First-principles data

Task: estimate the DFT (r2SCAN) result for a neutral Ga$_{\mathrm{Ta}}$ center (14-fold site) in Ta$_{5}$GaB$_{2}$ (space group #69) (supercell size: 32 atoms).
Answer: mean outward shift of the defect site's first shell of neighbours 0.026 Å and largest shift of a host atom 0.105 Å

Q: What does DFT (r2SCAN) give for a neutral Si vacancy (site 7 of 11) in Ge5Si11 (space group P3m1) (64-atom cell) (remark: doubtful: the cell, or its vacuum, may be too small for this result)?
A: The mean outward shift of the defect site's first shell of neighbours is 0.402 Å and the largest shift of a host atom is 0.679 Å.

Q: What does DFT (r2SCAN) give for a neutral V$_{\mathrm{Ni}}$ center (next to 6 Ge, 3 Ni and 4 Pt) in Pt$_{3}$Ni$_{4}$Ge$_{4}$ (space group #156) (supercell size: 33 atoms)?
A: The mean outward shift of the defect site's first shell of neighbours is -0.013 Å and the largest shift of a host atom is 0.116 Å.

Task: estimate the DFT-PBEsol result for a neutral V$_{\mathrm{Mg}}$ center in Mg$_{2}$LaCo$_{9}$ (space group #12) (supercell size: 36 atoms).
Answer: mean outward shift of the defect site's first shell of neighbours -0.014 Å and largest shift of a host atom 0.112 Å

Q: What does DFT (r2SCAN) give for a neutral V$_{\mathrm{Al}}$ center in Mg$_{2}$CoAl$_{3}$ (space group #194) (supercell size: 36 atoms)?
A: The mean outward shift of the defect site's first shell of neighbours is -0.005 Å and the largest shift of a host atom is 0.233 Å.

Q: What does DFT (r2SCAN) give for a neutral In$_{\mathrm{Cu}}$ center in Cu$_{3}$In$_{7}$ (space group #229) (supercell size: 40 atoms)?
A: The mean outward shift of the defect site's first shell of neighbours is 0.192 Å and the largest shift of a host atom is 0.244 Å.

Task: estimate the DFT-PBEsol result for a neutral Sr vacancy in Sr2AlNbO6 (space group I4/m) (40-atom cell).
Answer: mean outward shift of the defect site's first shell of neighbours 0.065 Å and largest shift of a host atom 0.163 Å

Task: estimate the DFT (r2SCAN) result for a neutral V$_{\mathrm{C}}$ center (site 2 of 4) in Ge$_{2}$Si$_{3}$C$_{2}$ (space group #8) (supercell size: 42 atoms).
Answer: mean outward shift of the defect site's first shell of neighbours -0.272 Å and largest shift of a host atom 1.362 Å

Q: What does DFT (r2SCAN) give for a neutral C-on-N antisite (site 1 of 5) in Ti5NbCN5 (space group P3m1) (48-atom cell)?
A: The mean outward shift of the defect site's first shell of neighbours is -0.013 Å and the largest shift of a host atom is 0.109 Å.

Q: What does DFT (r2SCAN) give for a neutral Pd vacancy (site 1 of 4) in LaPd9In2 (space group P4/mmm) (24-atom cell)?
A: The mean outward shift of the defect site's first shell of neighbours is -0.004 Å and the largest shift of a host atom is 0.026 Å.

Q: What does DFT-PBEsol give for a neutral Ge$_{\mathrm{Ag}}$ center in Ba$_{4}$AgGe (space group #15) (supercell size: 24 atoms)?
A: The mean outward shift of the defect site's first shell of neighbours is -0.094 Å and the largest shift of a host atom is 0.261 Å.

Task: estimate the DFT (r2SCAN) result for a neutral Ga$_{\mathrm{Mg}}$ center (next to 8 Au, 2 Ga and 4 Mg) in Mg$_{5}$Au$_{6}$Ga (space group #12) (supercell size: 24 atoms).
Answer: mean outward shift of the defect site's first shell of neighbours -0.004 Å and largest shift of a host atom 0.089 Å